Computed values

transition-state theory on optB88-vdW//r2SCAN+rVV10 run on OH-terminated amorphous SiO₂ (4.1 OH nm⁻²), HfCl4 adsorbed on a full inhibitor layer of butyl(dimethylamino)dimethylsilane (bound by SiMe2(nBu)(NMe2) + H* → SiC6H15* + C2H7N; 2.1 per nm²), surface cell area 1.45 nm², p = 10 Pa (remark: not checked against measurements; one patch of a glass that a learned potential made; the slab has a lower form; with estimated vibrations) finished: log10(θ) at adsorption-desorption equilibrium for the intact molecule, 250 °C, reactions ignored = -4.6